{"compound": "(100) trirutile iron(II) tantalate surface", "system": "thickness t = 9.6 Å", "method": "PET-OMat-S (machine-learned potential)", "surface energy per unit area [J m⁻²]": 0.9}
{"compound": "(001) AuCu₅ surface", "space_group": "P2/m", "system": "thickness t = 12.8 Å", "method": "PET-MAD-S 1.6 (machine-learned potential)", "surface energy per unit area [J m⁻²]": 1.7}
{"compound": "(100) IrPtSi₂ surface", "space_group": "Pmn2₁", "system": "thickness t = 7.1 Å", "method": "PET-MAD-S 1.6 (machine-learned potential)", "surface energy per unit area [J m⁻²]": 1.9}
{"compound": "(110) lithium fluoride surface", "system": "thickness t = 12.9 Å", "method": "rSCAN", "surface energy per unit area [J m⁻²]": 0.9, "observed": "LiF (Fm-3m): surface energy = 0.34 J/m² (single crystal)"}
{"compound": "(001) molybdenum surface", "system": "thickness t = 15.8 Å", "method": "PET-OMat-S (machine-learned potential)", "surface energy per unit area [J m⁻²]": 3.2, "observed": "Mo (Im-3m): mean surface energy = 1.96 J/m² (solid-vapor, at the melting point)"}
{"compound": "TiP-type HfAs", "space_group": "P63/mmc", "system": "(11-20) surface, 9.4 Å film", "method": "GGA-PBEsol", "surface energy per unit area [J m⁻²]": 1.7}
{"compound": "(101̄0) TiMoN₂ surface", "space_group": "P3̄m1", "system": "thickness t = 7.4 Å", "method": "GGA-PBE", "remark": "doubtful: it includes the strain energy of another functional's geometry", "surface energy per unit area [J m⁻²]": 2.1}
{"compound": "In5PAs4", "space_group": "R3m", "system": "(11-20) surface, 8.6 Å film", "method": "PET-OMat-S (machine-learned potential)", "surface energy per unit area [J m⁻²]": 0.5}
{"compound": "HfNbO4", "space_group": "I41/a", "system": "(001) surface, 5.2 Å film", "method": "GGA-PBE", "surface energy per unit area [J m⁻²]": 0.8}
{"compound": "(010) Co₄HfZrSi₄ surface", "space_group": "C2/m", "system": "thickness t = 7.4 Å", "method": "WC", "remark": "doubtful: it includes the strain energy of another functional's geometry", "surface energy per unit area [J m⁻²]": 3.0}
{"compound": "(001) fcc indium surface", "system": "thickness t = 16.8 Å", "method": "GGA-PBEsol", "remark": "doubtful: it includes the strain energy of another functional's geometry", "surface energy per unit area [J m⁻²]": 0.5, "observed": "In (I4/mmm): mean surface energy = 0.674 J/m² (high temperature, near melting point)"}
{"compound": "CsRbTiF6", "space_group": "P3m1", "system": "(11-20) surface, 6.0 Å film", "method": "GGA-PBEsol", "surface energy per unit area [J m⁻²]": 0.2}